First-principles data

Cs3ReO4 (I-42m) by PBEsol (remark: without LO-TO splitting) => top zone-centre optical mode 839 cm-1
VPtGa (F-43m) by r2SCAN (remark: without LO-TO splitting) => top zone-centre optical mode 229 cm-1